Simulation summary

BaLa<sub>5</sub>Ga<sub>3</sub> (space group Pnma), treated as non-magnetic | DFT (r2SCAN) | ΔE<sub>f</sub>: -0.45 eV atom⁻¹
NiGe3 (space group P-3m1) | DFT (r2SCAN) | ΔE<sub>f</sub>: -0.07 eV atom⁻¹
Be3P2 (space group Ia-3) | DFT (r2SCAN) | ΔE<sub>f</sub>: -0.30 eV atom⁻¹
CaY2HfSe6 (space group Fdd2) | DFT (r2SCAN) | ΔE<sub>f</sub>: -1.98 eV atom⁻¹
NiAu2As2 (space group P21/c) | r2SCAN+rVV10 | ΔE<sub>f</sub>: -0.14 eV atom⁻¹
Bi2PtO5 (space group Immm), no spin | r2SCAN+rVV10 | ΔE<sub>f</sub>: -1.05 eV atom⁻¹
BaMo<sub>2</sub>O<sub>6</sub> (space group P4/mmm) | DFT (r2SCAN) | ΔE<sub>f</sub>: -2.44 eV atom⁻¹
SrMo2O4 (space group P-1) | r2SCAN+rVV10 | ΔE<sub>f</sub>: -2.37 eV atom⁻¹
TiMo<sub>4</sub>Re<sub>2</sub>Se<sub>8</sub> (space group P-1) | DFT (r2SCAN) | ΔE<sub>f</sub>: -0.64 eV atom⁻¹
WNi<sub>3</sub> (space group C2/m) | DFT (r2SCAN) | ΔE<sub>f</sub>: -0.06 eV atom⁻¹
Mo3PN4 (space group R3m) | r2SCAN+rVV10 | ΔE<sub>f</sub>: -0.61 eV atom⁻¹
Mn2FeBe (space group Imm2) | DFT (r2SCAN) | ΔE<sub>f</sub>: 0.04 eV atom⁻¹
MgZnBeO<sub>3</sub> (space group Cc) | DFT (r2SCAN) | ΔE<sub>f</sub>: -2.46 eV atom⁻¹
Ca2Cu2Te3 (space group R-3m) | hybrid DFT (HSE06) | ΔE<sub>f</sub>: -1.12 eV atom⁻¹
KBaLaTi<sub>2</sub>ReO<sub>9</sub> (space group P3m1) | r2SCAN+U | ΔE<sub>f</sub>: -3.01 eV atom⁻¹
Cs<sub>3</sub>Bi<sub>2</sub>Cu<sub>3</sub>S<sub>6</sub> (space group C2/m) | r2SCANh | ΔE<sub>f</sub>: -0.78 eV atom⁻¹
MgFeMoO<sub>4</sub> (space group Imma) | r2SCAN+U | ΔE<sub>f</sub>: -2.18 eV atom⁻¹
FeScSe3 (space group P21/m) | r2SCAN+rVV10 | ΔE<sub>f</sub>: -1.11 eV atom⁻¹
Al<sub>2</sub>C (space group P2<sub>1</sub>/m) | DFT (r2SCAN) | ΔE<sub>f</sub>: -0.12 eV atom⁻¹
Mn<sub>2</sub>Ge (space group P4/nmm) | DFT (r2SCAN) | ΔE<sub>f</sub>: -0.18 eV atom⁻¹
Ca<sub>5</sub>MnBi<sub>2</sub>N<sub>2</sub> (space group P4/mmm) | r2SCAN+rVV10 | ΔE<sub>f</sub>: -1.13 eV atom⁻¹
RuO4 (space group I-43m) | r2SCAN+rVV10 | ΔE<sub>f</sub>: -0.66 eV atom⁻¹; vs measured: RuO4 (phase not stated): formation enthalpy -239.3 kJ/mol, or -0.496 eV/atom
Nb<sub>3</sub>V<sub>2</sub>Te<sub>4</sub> (space group C2/m) | DFT (PBEsol) | ΔE<sub>f</sub>: -0.36 eV atom⁻¹
ordered Cs<sub>0.25</sub>Li<sub>0.75</sub>Ge (space group P-43m) | DFT (r2SCAN) | ΔE<sub>f</sub>: -0.24 eV atom⁻¹
VMoO<sub>3</sub> (space group R-3) | r2SCAN+U | ΔE<sub>f</sub>: -2.22 eV atom⁻¹
YCo3B2 (space group P6/mmm) | DFT (r2SCAN) | ΔE<sub>f</sub>: -0.40 eV atom⁻¹
Mn<sub>2</sub>VTe<sub>5</sub> (space group P-1) | r2SCAN+rVV10 | ΔE<sub>f</sub>: -0.39 eV atom⁻¹
Ti<sub>3</sub>Mn<sub>4</sub>Al (space group Im-3m) | DFT (PBEsol) | ΔE<sub>f</sub>: -0.25 eV atom⁻¹
Ni<sub>2</sub>WO<sub>5</sub> (space group P-1) | r2SCAN+U | ΔE<sub>f</sub>: -1.64 eV atom⁻¹
Nb<sub>3</sub>N<sub>2</sub> (space group C2/m) | DFT (r2SCAN) | ΔE<sub>f</sub>: -1.14 eV atom⁻¹
MgSn<sub>2</sub>VO<sub>6</sub> (space group R-3) | r2SCAN+U | ΔE<sub>f</sub>: -2.20 eV atom⁻¹
ZrSbAs (space group Pnnm) | r2SCAN+rVV10 | ΔE<sub>f</sub>: -0.85 eV atom⁻¹